Calculations on an O atom (neighbours Ga at 1.84 Å (which has 4 O), Ga at 2.01 Å (4 O), Zn at 2.05 Å (5 O), Ga at 2.23 Å (5 O); 2.58 Å from the defect) at an O vacancy (charge +2; the missing O was bonded to 3 Ga; nearest metals Ga at 2.1 Å, Ga at 2.6 Å, Ga at 2.7 Å, Ga at 2.9 Å and Ga at 3.8 Å) in gallium zinc oxide (amorphous, 5 Ga per 1 Zn) (broadening = 1 eV, energy calibrated to expt. ZnO peak) with LAK with a full core hole on r2SCAN geometries (remark: such values missed their lab check; a learned potential made the glass; includes a lasting rearrangement of the glass) yield an O K-edge absorption threshold (taken at a cross-section of 0.25 Mb) of 532.09 eV, an O K-edge XAS centroid (528–548 eV) of 538.56 eV, an O K-edge XAS peak position (1st of 2 peaks) of 534.6 eV and an energy of the 2nd of 2 peaks in the O K-edge XANES of 537.6 eV.
With LAK with a full core hole on r2SCAN geometries, we obtain for an O atom (neighbours Zn at 1.89 Å (which has 3 O), Zn at 2.06 Å (4 O), Zn at 2.06 Å (4 O), In at 2.25 Å (5 O); 1.57 Å from the defect) at an O vacancy (charge +2; the missing O was bonded to 1 In and 3 Zn; nearest metals Zn at 2.1 Å, Zn at 2.1 Å, In at 2.5 Å, Zn at 2.8 Å and In at 3.3 Å) in amorphous In-Zn oxide (In:Zn = 1:3) (1 eV broadening, energy scale calibrated to ZnO's measured peak) (remark: such values missed their lab check; a learned potential made the glass) an O K-edge absorption threshold (taken at a cross-section of 0.25 Mb) of 531.84 eV, an O K-edge XAS centroid (528–548 eV) of 538.37 eV, an O K-edge XAS peak position (1st of 4 peaks) of 533.6 eV, an energy of the 2nd of 4 peaks in the O K-edge XANES of 536.1 eV, an O K-edge absorption peak energy (3rd of 4 peaks) of 540.5 eV and an O K-edge NEXAFS peak position (4th of 4) of 544.2 eV.
Calculations on an O atom (neighbours Ga at 1.86 Å (which has 4 O), Zn at 1.97 Å (5 O), Zn at 2.03 Å (4 O), Zn at 2.07 Å (4 O)) in a-In–Ga–Zn–O with cation ratio In:Ga:Zn = 1:3:6 (quenched sample no. 6, free of defects, convolved with a 1 eV broadening function, energies calibrated on the observed peak of ZnO) with r2SCAN with a full core hole (remark: such values missed their lab check; a learned potential made the glass) yield an O K-edge absorption threshold (taken at a cross-section of 0.25 Mb) of 532.75 eV, an O K-edge XAS centroid (528–548 eV) of 538.60 eV and an E_peak of the O K-edge absorption (single peak) of 536.7 eV.
With r2SCAN with a full core hole, we obtain for an O atom (neighbours Ga at 1.85 Å (which has 4 O), Zn at 1.97 Å (4 O), Zn at 2.01 Å (4 O), Zn at 2.03 Å (3 O); 3.35 Å from the defect) at an O vacancy (charge 0; the missing O was bonded to 4 Zn; nearest metals Zn at 1.5 Å, Zn at 1.7 Å, Zn at 2.4 Å, Zn at 2.9 Å and Zn at 3.0 Å) in gallium zinc oxide (amorphous, 1 Ga per 5 Zn) (broadening = 1 eV, energy calibrated to expt. ZnO peak) (remark: such values missed their lab check; a learned potential made the glass; includes a lasting rearrangement of the glass) an O K-edge absorption threshold (taken at a cross-section of 0.25 Mb) of 532.68 eV, an O K-edge XAS centroid (528–548 eV) of 538.63 eV, an O K-edge XAS peak position (1st of 2 peaks) of 536.3 eV and an energy of the 2nd of 2 peaks in the O K-edge XANES of 538.2 eV.
With r2SCAN with a full core hole, we obtain for an O atom (of a hydroxyl; neighbours In at 2.21 Å (which has 6 O), In at 2.23 Å (6 O), In at 2.29 Å (6 O); H at 0.972 Å; 0.97 Å from the defect) at interstitial H (charge +1; as a hydroxyl; nearest metals In at 2.6 Å, In at 2.6 Å, In at 2.6 Å, Ga at 2.7 Å and In at 2.8 Å) in a-In–Ga–Zn–O with cation ratio In:Ga:Zn = 3:1:1 (broadening = 1 eV, energy calibrated to expt. ZnO peak) (remark: such values missed their lab check; a learned potential made the glass; includes a lasting rearrangement of the glass) an O K-edge absorption threshold (taken at a cross-section of 0.25 Mb) of 533.64 eV, an O K-edge XAS centroid (528–548 eV) of 539.04 eV, an O K-edge XAS peak position (1st of 2 peaks) of 535.9 eV and an energy of the 2nd of 2 peaks in the O K-edge XANES of 540.6 eV.
Calculations on an O atom (neighbours Ga at 1.80 Å (which has 4 O), Ga at 1.92 Å (5 O), In at 2.16 Å (6 O)) in amorphous In-Ga oxide (In:Ga = 2:1) (defect-free, quenched sample 5, 1 eV broadening, energy scale calibrated to ZnO's measured peak) with LAK with a full core hole on r2SCAN geometries (remark: such values missed their lab check; a learned potential made the glass) yield an O K-edge absorption threshold (taken at a cross-section of 0.25 Mb) of 532.13 eV, an O K-edge XAS centroid (528–548 eV) of 538.72 eV, an O K-edge XAS peak position (1st of 4 peaks) of 534.3 eV, an energy of the 2nd of 4 peaks in the O K-edge XANES of 535.7 eV, an O K-edge absorption peak energy (3rd of 4 peaks) of 540.2 eV and an O K-edge NEXAFS peak position (4th of 4) of 546.9 eV.
With LAK with a full core hole on r2SCAN geometries, we obtain for an O atom (of a hydroxyl; neighbours Ga at 1.96 Å (which has 5 O), In at 2.23 Å (6 O); H at 0.971 Å; 0.97 Å from the defect) at interstitial H (charge +1; as a hydroxyl; nearest metals Ga at 2.5 Å, Ga at 2.7 Å, Ga at 2.7 Å, In at 2.7 Å and Ga at 3.3 Å) in amorphous In-Ga oxide (In:Ga = 1:2) (1 eV broadening, energy scale calibrated to ZnO's measured peak) (remark: such values missed their lab check; a learned potential made the glass) an O K-edge absorption threshold (taken at a cross-section of 0.25 Mb) of 533.64 eV, an O K-edge XAS centroid (528–548 eV) of 539.36 eV, an O K-edge XAS peak position (1st of 3 peaks) of 535.4 eV, an energy of the 2nd of 3 peaks in the O K-edge XANES of 539.0 eV and an O K-edge absorption peak energy (3rd of 3 peaks) of 543.0 eV.
Calculations on an O atom (neighbours Ga at 1.80 Å (which has 4 O), Zn at 1.90 Å (4 O), Zn at 1.97 Å (5 O)) in gallium zinc oxide (amorphous, 2 Ga per 1 Zn) (quenched sample no. 7, free of defects, convolved with a 1 eV broadening function, energies calibrated on the observed peak of ZnO) with LAK with a full core hole on r2SCAN geometries (remark: such values missed their lab check; a learned potential made the glass) yield an O K-edge absorption threshold (taken at a cross-section of 0.25 Mb) of 532.02 eV, an O K-edge XAS centroid (528–548 eV) of 539.11 eV, an O K-edge XAS peak position (1st of 2 peaks) of 537.1 eV and an energy of the 2nd of 2 peaks in the O K-edge XANES of 545.7 eV.
With r2SCAN with half a core hole, we obtain for an O atom (neighbours Ga at 1.85 Å (which has 4 O), Zn at 2.02 Å (4 O), Zn at 2.07 Å (4 O), Zn at 2.15 Å (5 O)) in gallium zinc oxide (amorphous, 1 Ga per 2 Zn) (quenched sample no. 3, free of defects, convolved with a 1 eV broadening function, energies calibrated on the observed peak of ZnO) (remark: such values missed their lab check; a learned potential made the glass) an O K-edge absorption threshold (taken at a cross-section of 0.25 Mb) of 532.47 eV, an O K-edge XAS centroid (528–548 eV) of 538.89 eV, an O K-edge XAS peak position (1st of 2 peaks) of 536.8 eV and an energy of the 2nd of 2 peaks in the O K-edge XANES of 542.8 eV.
With LAK with a full core hole on r2SCAN geometries, we obtain for an O atom (neighbours Zn at 1.89 Å (which has 4 O), Zn at 1.96 Å (4 O), In at 2.14 Å (5 O); 2.31 Å from the defect) at an O vacancy (charge +2; the missing O was bonded to 2 In and 2 Zn; nearest metals Zn at 2.3 Å, In at 2.3 Å, In at 2.3 Å, Zn at 2.8 Å and Zn at 3.2 Å) in a-In–Ga–Zn–O with cation ratio In:Ga:Zn = 1:1:2 (broadening = 1 eV, energy calibrated to expt. ZnO peak) (remark: such values missed their lab check; a learned potential made the glass) an O K-edge absorption threshold (taken at a cross-section of 0.25 Mb) of 531.05 eV, an O K-edge XAS centroid (528–548 eV) of 538.52 eV, an O K-edge XAS peak position (1st of 4 peaks) of 532.8 eV, an energy of the 2nd of 4 peaks in the O K-edge XANES of 535.1 eV, an O K-edge absorption peak energy (3rd of 4 peaks) of 540.1 eV and an O K-edge NEXAFS peak position (4th of 4) of 544.2 eV.
Calculations on an O atom (neighbours Ga at 1.84 Å (which has 4 O), Zn at 2.01 Å (4 O), Zn at 2.07 Å (4 O), In at 2.21 Å (6 O)) in amorphous In-Ga-Zn oxide (In:Ga:Zn = 2:1:2) (defect-free, quenched sample 6, 1 eV broadening, energy scale calibrated to ZnO's measured peak) with r2SCAN with a full core hole (remark: such values missed their lab check; a learned potential made the glass) yield an O K-edge absorption threshold (taken at a cross-section of 0.25 Mb) of 532.88 eV, an O K-edge XAS centroid (528–548 eV) of 538.52 eV, an O K-edge XAS peak position (1st of 2 peaks) of 535.0 eV and an energy of the 2nd of 2 peaks in the O K-edge XANES of 537.9 eV.
Calculations on an O atom (neighbours Ga at 1.86 Å (which has 4 O), Ga at 1.86 Å (4 O), Ga at 1.93 Å (4 O)) in glassy Ga2O3 (quenched sample no. 6, free of defects, convolved with a 1 eV broadening function, energies calibrated on the observed peak of ZnO) with r2SCAN with a full core hole (remark: such values missed their lab check; a learned potential made the glass) yield an O K-edge absorption threshold (taken at a cross-section of 0.25 Mb) of 533.44 eV, an O K-edge XAS centroid (528–548 eV) of 538.78 eV, an O K-edge XAS peak position (1st of 2 peaks) of 534.9 eV and an energy of the 2nd of 2 peaks in the O K-edge XANES of 538.0 eV.
With r2SCAN with half a core hole, we obtain for an O atom (neighbours Ga at 1.92 Å (which has 5 O), Ga at 1.98 Å (5 O), Zn at 2.04 Å (4 O), In at 2.29 Å (6 O)) in amorphous In-Ga-Zn oxide (In:Ga:Zn = 2:1:1) (defect-free, quenched sample 8, 1 eV broadening, energy scale calibrated to ZnO's measured peak) (remark: such values missed their lab check; a learned potential made the glass) an O K-edge absorption threshold (taken at a cross-section of 0.25 Mb) of 532.25 eV, an O K-edge XAS centroid (528–548 eV) of 539.08 eV, an O K-edge XAS peak position (1st of 4 peaks) of 534.2 eV, an energy of the 2nd of 4 peaks in the O K-edge XANES of 537.8 eV, an O K-edge absorption peak energy (3rd of 4 peaks) of 539.5 eV and an O K-edge NEXAFS peak position (4th of 4) of 542.9 eV.
With LAK with a full core hole on r2SCAN geometries, we obtain for an O atom (neighbours Ga at 1.95 Å (which has 4 O), In at 2.16 Å (5 O), In at 2.25 Å (5 O), In at 2.34 Å (6 O)) in melt-quenched amorphous InGaZnO4 (quench rate 3 K/ps) (quenched sample no. 7, free of defects, convolved with a 1 eV broadening function, energies calibrated on the observed peak of ZnO) (remark: such values missed their lab check; a learned potential made the glass) an O K-edge absorption threshold (taken at a cross-section of 0.25 Mb) of 532.21 eV, an O K-edge XAS centroid (528–548 eV) of 537.96 eV, an O K-edge XAS peak position (1st of 2 peaks) of 533.7 eV and an energy of the 2nd of 2 peaks in the O K-edge XANES of 539.3 eV.
With r2SCAN with half a core hole, we obtain for an O atom (of a hydroxyl; neighbours Ga at 1.90 Å (which has 4 O), In at 2.27 Å (6 O), In at 2.35 Å (6 O); H at 0.972 Å; 0.97 Å from the defect) at interstitial H (charge +1; as a hydroxyl; nearest metals Ga at 2.3 Å, In at 2.6 Å, Ga at 2.7 Å, In at 2.9 Å and In at 2.9 Å) in indium gallium oxide (amorphous, 1 In per 5 Ga) (broadening = 1 eV, energy calibrated to expt. ZnO peak) (remark: such values missed their lab check; a learned potential made the glass) an O K-edge absorption threshold (taken at a cross-section of 0.25 Mb) of 534.22 eV, an O K-edge XAS centroid (528–548 eV) of 540.35 eV, an O K-edge XAS peak position (1st of 4 peaks) of 537.7 eV, an energy of the 2nd of 4 peaks in the O K-edge XANES of 539.5 eV, an O K-edge absorption peak energy (3rd of 4 peaks) of 541.5 eV and an O K-edge NEXAFS peak position (4th of 4) of 545.9 eV.
With r2SCAN with half a core hole, we obtain for an O atom (neighbours Ga at 1.89 Å (which has 5 O), Ga at 1.97 Å (4 O), Zn at 2.05 Å (4 O), Zn at 2.11 Å (4 O)) in gallium zinc oxide (amorphous, 1 Ga per 1 Zn) (quenched sample no. 7, free of defects, convolved with a 1 eV broadening function, energies calibrated on the observed peak of ZnO) (remark: such values missed their lab check; a learned potential made the glass) an O K-edge absorption threshold (taken at a cross-section of 0.25 Mb) of 532.63 eV, an O K-edge XAS centroid (528–548 eV) of 539.14 eV and an E_peak of the O K-edge absorption (single peak) of 539.2 eV.
Calculations on an O atom (of a hydroxyl; neighbours Zn at 2.08 Å (which has 4 O), In at 2.15 Å (6 O), In at 2.32 Å (6 O); H at 0.999 Å; 1.0 Å from the defect) at interstitial H (charge +1; as a hydroxyl; nearest metals In at 2.5 Å, Zn at 2.5 Å, Zn at 2.8 Å, In at 2.9 Å and In at 3.0 Å) in a-In–Ga–Zn–O with cation ratio In:Ga:Zn = 3:2:1 (broadening = 1 eV, energy calibrated to expt. ZnO peak) with r2SCAN with a full core hole (remark: such values missed their lab check; a learned potential made the glass) yield an O K-edge absorption threshold (taken at a cross-section of 0.25 Mb) of 532.94 eV, an O K-edge XAS centroid (528–548 eV) of 539.55 eV, an O K-edge XAS peak position (1st of 3 peaks) of 534.3 eV, an energy of the 2nd of 3 peaks in the O K-edge XANES of 539.3 eV and an O K-edge absorption peak energy (3rd of 3 peaks) of 545.2 eV.
Calculations on an O atom (of a hydroxyl; neighbours In at 2.25 Å (which has 6 O), In at 2.27 Å (6 O), In at 2.28 Å (6 O); H at 0.983 Å; 0.98 Å from the defect) at interstitial H (charge +1; as a hydroxyl; nearest metals In at 2.8 Å, In at 2.9 Å, In at 2.9 Å, In at 3.0 Å and In at 3.0 Å) in a-In–Ga–Zn–O with cation ratio In:Ga:Zn = 10:1:1 (broadening = 1 eV, energy calibrated to expt. ZnO peak) with r2SCAN with half a core hole (remark: such values missed their lab check; a learned potential made the glass; includes a lasting rearrangement of the glass) yield an O K-edge absorption threshold (taken at a cross-section of 0.25 Mb) of 533.30 eV, an O K-edge XAS centroid (528–548 eV) of 540.04 eV, an O K-edge XAS peak position (1st of 3 peaks) of 534.8 eV, an energy of the 2nd of 3 peaks in the O K-edge XANES of 539.4 eV and an O K-edge absorption peak energy (3rd of 3 peaks) of 543.0 eV.
With r2SCAN with half a core hole, we obtain for an O atom (neighbours Ga at 1.85 Å (which has 5 O), Ga at 1.87 Å (5 O), In at 2.11 Å (6 O)) in a-In–Ga–Zn–O with cation ratio In:Ga:Zn = 1:2:1 (quenched sample no. 7, free of defects, convolved with a 1 eV broadening function, energies calibrated on the observed peak of ZnO) (remark: such values missed their lab check; a learned potential made the glass) an O K-edge absorption threshold (taken at a cross-section of 0.25 Mb) of 532.80 eV, an O K-edge XAS centroid (528–548 eV) of 539.48 eV, an O K-edge XAS peak position (1st of 3 peaks) of 534.6 eV, an energy of the 2nd of 3 peaks in the O K-edge XANES of 538.6 eV and an O K-edge absorption peak energy (3rd of 3 peaks) of 540.7 eV.
With r2SCAN with a full core hole, we obtain for an O atom (neighbours Zn at 1.88 Å (which has 3 O), Zn at 1.99 Å (4 O), In at 2.22 Å (5 O), In at 2.39 Å (6 O); 2.98 Å from the defect) at an O vacancy (charge +2; the missing O was bonded to 1 Ga and 2 Zn; nearest metals Zn at 2.1 Å, Zn at 2.3 Å, Ga at 2.9 Å, Zn at 3.1 Å and Zn at 3.2 Å) in a-In–Ga–Zn–O with cation ratio In:Ga:Zn = 1:1:4 (broadening = 1 eV, energy calibrated to expt. ZnO peak) (remark: such values missed their lab check; a learned potential made the glass) an O K-edge absorption threshold (taken at a cross-section of 0.25 Mb) of 531.73 eV, an O K-edge XAS centroid (528–548 eV) of 538.15 eV, an O K-edge XAS peak position (1st of 3 peaks) of 533.5 eV, an energy of the 2nd of 3 peaks in the O K-edge XANES of 537.6 eV and an O K-edge absorption peak energy (3rd of 3 peaks) of 545.2 eV.
With LAK with a full core hole on r2SCAN geometries, we obtain for an O atom (neighbours Ga at 1.80 Å (which has 4 O), Ga at 1.92 Å (6 O), Ga at 1.93 Å (5 O)) in a-In–Ga–Zn–O with cation ratio In:Ga:Zn = 1:4:1 (quenched sample no. 2, free of defects, convolved with a 1 eV broadening function, energies calibrated on the observed peak of ZnO) (remark: such values missed their lab check; a learned potential made the glass) an O K-edge absorption threshold (taken at a cross-section of 0.25 Mb) of 532.77 eV, an O K-edge XAS centroid (528–548 eV) of 539.42 eV, an O K-edge XAS peak position (1st of 2 peaks) of 535.0 eV and an energy of the 2nd of 2 peaks in the O K-edge XANES of 538.6 eV.
With r2SCAN with a full core hole, we obtain for an O atom (neighbours In at 2.14 Å (which has 5 O), In at 2.19 Å (5 O), In at 2.31 Å (4 O), In at 2.54 Å (6 O); 2.1 Å from the defect) at an O vacancy (charge 0; the missing O was bonded to 3 In; nearest metals In at 1.9 Å, In at 2.0 Å, In at 2.5 Å, Zn at 3.0 Å and Zn at 3.1 Å) in indium zinc oxide (amorphous, 2 In per 1 Zn) (broadening = 1 eV, energy calibrated to expt. ZnO peak) (remark: such values missed their lab check; a learned potential made the glass) an O K-edge absorption threshold (taken at a cross-section of 0.25 Mb) of 530.83 eV, an O K-edge XAS centroid (528–548 eV) of 537.86 eV, an O K-edge XAS peak position (1st of 3 peaks) of 532.4 eV, an energy of the 2nd of 3 peaks in the O K-edge XANES of 537.5 eV and an O K-edge absorption peak energy (3rd of 3 peaks) of 543.3 eV.
Calculations on an O atom (neighbours Ga at 1.91 Å (which has 4 O), Ga at 1.94 Å (5 O), Zn at 2.01 Å (4 O)) in a-In–Ga–Zn–O with cation ratio In:Ga:Zn = 1:3:2 (quenched sample no. 8, free of defects, convolved with a 1 eV broadening function, energies calibrated on the observed peak of ZnO) with r2SCAN with a full core hole (remark: such values missed their lab check; a learned potential made the glass) yield an O K-edge absorption threshold (taken at a cross-section of 0.25 Mb) of 532.20 eV, an O K-edge XAS centroid (528–548 eV) of 538.37 eV, an O K-edge XAS peak position (1st of 4 peaks) of 534.1 eV, an energy of the 2nd of 4 peaks in the O K-edge XANES of 538.4 eV, an O K-edge absorption peak energy (3rd of 4 peaks) of 540.6 eV and an O K-edge NEXAFS peak position (4th of 4) of 544.7 eV.
Calculations on an O atom (neighbours Ga at 1.83 Å (which has 4 O), In at 2.07 Å (5 O), In at 2.18 Å (6 O)) in a-In–Ga–Zn–O with cation ratio In:Ga:Zn = 5:1:3 (quenched sample no. 5, free of defects, convolved with a 1 eV broadening function, energies calibrated on the observed peak of ZnO) with LAK with a full core hole on r2SCAN geometries (remark: such values missed their lab check; a learned potential made the glass) yield an O K-edge absorption threshold (taken at a cross-section of 0.25 Mb) of 532.21 eV, an O K-edge XAS centroid (528–548 eV) of 538.06 eV, an O K-edge XAS peak position (1st of 2 peaks) of 534.4 eV and an energy of the 2nd of 2 peaks in the O K-edge XANES of 537.0 eV.